Compound  Symmetry  Case  Method  Surface energy [J/m²]
W3Ag  Immm, #71  (010)-oriented surface, 4.4 Å slab  DFT (PBEsol)  2.44